First-principles data

crystal	symmetry	system	theory	emission FWHM at room temperature for hole capture in charge state -1 [eV]
tetragonal Sn₂BeMgP₄	I4̄	Pr-on-Mg substitution	r2SCAN with HSE06 band edges	0.45